Within rev-vdW-DF2//r²SCAN+rVV10, the reaction GeH4(g) + NH2* → NH(GeH3)* + H2(g) (exchange with a surface group; the two bonds swap partners) at a surface Al atom on H/AlN(0001), with the reaction site excluded from the H coverage (θ_H = 0.75 ML, neighbouring Al site occupied by H, cell area 1.00 nm²) (remark: not checked against measurements; a higher saddle may lie on the way; a lower path may exist; the surface rearranged as it relaxed) is found to have an activation barrier from the adsorbed state of 3.26 eV, a ΔE‡ measured from the infinitely separated reactants of 2.49 eV and a reverse activation energy from the adsorbed products of 2.51 eV.
A Ga atom (bonded to 4 O; to 5 O without the defect; 2.34 Å from the defect) at interstitial H (charge -1; as a hydroxyl; nearest metals Ga at 2.3 Å, Ga at 2.5 Å, Ga at 2.5 Å, Ga at 2.6 Å and Ga at 2.7 Å) in amorphous multicomponent oxide with In, Ga and Zn cations in a mole ratio of 1:4:1 was studied in r2SCAN (remark: not checked against measurements; a learned potential made the glass; it may ionize in a larger cell; metals trap two of the electrons, and in HSE06 such forms are almost never as stable as charge +1; without the cell's charged background, about 0.2 eV higher per unit of positive charge; with the core hole its sign may differ), where its initial-state Ga 1s core-level binding energy shift relative to the Ga average in the defect-free film equals 0.15 eV and its initial-state chemical shift of the Ga 1s XPS binding energy from the same atom's defect-free value equals 0.43 eV.
Within DD-RSH-CAM, interstitial Pt in Al7BN8 (space group Cm) (an ordered alloy) (remark: a lower state may be missing; this method missed its lab check on levels) is found to have a PL band width W(300 K) for electron capture by the +1 state of 0.67 eV.
Within RPBE on rescaled rev-vdW-DF2 geometries, a single Ag-for-Ti substitution 3.8 Å under the mixed Si–Ti termination of Ti5Si3(0001) (remark: the same calculation in rev-vdW-DF2 missed its lab check on pure metals) is found to have an E_sub (Ag replacing Ti, solid Ag and Ti as references) of 2.17 eV.
Within optB88-vdW on rev-vdW-DF2 geometries, an ordered monolayer of the carboxylic acid C12H24O2 (R-COOH → RCOO* + ½ H2, R = undecyl) on pristine (111) facet of Ni (4.81 molecules per square nanometre, with 1 in the computational cell) (remark: this kind of calculation missed its lab check; such changes were mostly too negative; noisy by about 0.05 eV) is found to have an overlayer-induced change in work function ΔW of -1.42 eV.
an intermediate species in the vapor-phase ligand exchange of MoF5 with AlI3 producing MoF4I and AlFI2 (doublet, old and new bonds simultaneously present) was studied in ωB97M-V//ωB97X-D3(BJ) (remark: not checked against measurements), where its enthalpy relative to the separated reactants at 298 K equals -138.6 kJ/mol.
Within optB88-vdW//rev-vdW-DF2, the reaction Ir(cyclo[CH2CH2CHCHCH2CHCHCH])(Cp)* → Ir(Cp)* + cyclo[CH2CH2CHCHCH2CHCHCH]* on Ir(100) (remark: this method puts whole depositions too far uphill; an adsorbate's ring lies on the surface, and has nearly left its metal) is found to have a ΔE of reaction with adsorbates at infinite separation of -0.84 eV.
The etch step *Ga + *OH + HF(g) + NH3(g) → *Ga-F + H2O(g) + NH3(g) (HF turning OH into H2O, with NH3 as the proton's relay) on GaAs(110) with Ga–OH and As–H termination, one ligand per top-layer atom (1.35 nm² supercell) was studied in HSE06-D3(BJ)//r²SCAN+rVV10 (remark: not checked against measurements; the surface is metastable, as it has a lower form), where its total adsorption energy of both molecules before reaction, negative if bound equals -1.30 eV, its reaction energy from the separated reactants to the separated products equals -0.35 eV, its final-state energy before desorption, relative to the separated reactants equals -1.49 eV and its energy change on desorption of both gaseous products equals 1.15 eV.
An As substitutional on O in trigonal YOF (μi = μi(pure element) for every species) was studied in HSE06 (remark: an unsure finite-size correction; not checked against measurements), where its formation energy at the VBM for charge state +7 equals -7.87 eV.
Within r²SCAN+rVV10, polar orthorhombic (Pca21) ZrO2 ((011) film at +3% biaxial strain, uniform polarization reversal with oxygen crossing the cation planes, through Pbcm) (remark: not checked against measurements) is found to have a polarisation switching barrier of 131.5 meV per formula unit, a Ps = ΔP/2 along the c axis of 73.1 μC/cm2 and an out-of-plane spontaneous polarization of 50.1 μC/cm2.
Within r2SCAN, O_i in a-In-Ga-Zn-O (In:Ga:Zn = 3:1:1) (at a site where it rests at charge 0 as a peroxide ion, with O bonded to Zn at 1.97 Å, Ga at 2.04 Å, and O bonded to In at 2.09 Å, In at 2.19 Å, Fermi level at the conduction band minimum, against ½O2) (remark: a learned potential made the glass; not checked against measurements, and a related check on crystals missed; one site in one model; includes a lasting rearrangement of the glass) is found to have a ΔEf (charge -2) of -0.24 eV.
A freestanding 2.9-nm-thick (100)-oriented thin film of AuAl2 (space group Fm-3m) (19 atomic layers, Al-terminated on both sides, T = 300 K, transport along [011]) was studied in RPBE on rescaled r²SCAN geometries (remark: not checked against measurements), where its ballistic conductance per unit width at E − EF = -0.2 eV equals 26.9 G₀/nm, its ballistic conductance per unit width at E − EF = -0.1 eV equals 27.0 G₀/nm, its ballistic conductance per unit width at E − EF = +0.1 eV equals 27.8 G₀/nm and its ballistic conductance per unit width at E − EF = +0.2 eV equals 24.6 G₀/nm.